Fe₅Co₃NiPd (space group Cm) by PBEsol (remark: doubtful: the cell and its end members may not have kept one structure) -> mixing enthalpy with respect to C2/m Fe₅Co₃Ni₂ and C2/m Fe₅Co₃Pd₂ 21.66 meV/atom